Computed values

DFT (r2SCAN) predicts that one excess Mo atom in hydrogenated a-SiN at 20 at.% H (defect charge +1, E_F at mid-gap, mean over cells (lowest-energy site in each)) (remark: not checked against measurements; the glass is a bond-switching model) has an E_sol vs. bulk Mo of 2.49 eV and a solution energy (atomic Mo reference) of -3.13 eV.
DFT (r2SCAN) predicts that a cadmium-on-aluminum substitution (CdAl) in hexagonal Ti2AlC (P6_3/mmc, No. 194) (remark: not checked against measurements) has a defect formation energy of dissolved Cd, chemical potentials fixed by bulk Cd and bulk Al of 0.91 eV.
optB86b-vdW on r2SCAN geometries predicts that a platinum-on-nickel substitution (PtNi) in cubic Ni3Si (Pm-3m, No. 221) (element-rich limits at μ_i = μ_i(pure element) or where a vacancy formation energy reaches zero, other compounds neglected) (remark: not checked against measurements) has a heat of solution of bulk platinum at the Ni-rich limit of 0.20 eV and a heat of solution of bulk platinum at the Si-rich limit of -0.40 eV.
RPBE on r2SCAN geometries gives an iron-on-titanium substitution (FeTi) in orthorhombic TiSi (Pnma, No. 62) (element-rich limits at μ_i = μ_i(pure element) or where a vacancy formation energy reaches zero, other compounds neglected) (remark: not checked against measurements) a heat of solution of bulk iron at the Ti-rich limit of 2.06 eV and a heat of solution of bulk iron at the Si-rich limit of 0.59 eV.
optB86b-vdW on r2SCAN geometries gives Sn on Al's site in Ru2Al3 (I4/mmm) (the lowest of the inequivalent sites) (remark: not checked against measurements) a defect formation energy of dissolved Sn, chemical potentials fixed by bulk Sn and bulk Al of 1.17 eV.
DFT (r2SCAN) predicts that a niobium-on-molybdenum substitution (NbMo) in cubic Mo3Al (Pm-3n, No. 223) (element-rich limits at μ_i = μ_i(pure element) or where a vacancy formation energy reaches zero, other compounds neglected) (remark: not checked against measurements) has a heat of solution of bulk niobium at the Mo-rich limit of -0.19 eV and a heat of solution of bulk niobium at the Al-rich limit of -0.53 eV.
optB86b-vdW on r2SCAN geometries gives a hafnium-on-iridium substitution (HfIr) in orthorhombic IrSi (Pnma, No. 62) (remark: not checked against measurements) a defect formation energy of dissolved Hf, chemical potentials fixed by bulk Hf and bulk Ir of 0.20 eV.
RPBE on rescaled r2SCAN geometries predicts that an oxygen interstitial defect (O_{i}) in hexagonal Ta5N6 (P6_3/mcm, No. 193) (lowest-energy site, O referenced to H2O with H2 as by-product) (remark: not checked against measurements; the real crystal is probably full of vacancies, unlike this ideal one) has a solution energy without ZPE correction of 3.51 eV and a solution energy with zero-point vibrational energy (ZPVE) evaluated at the r2SCAN level of 3.33 eV.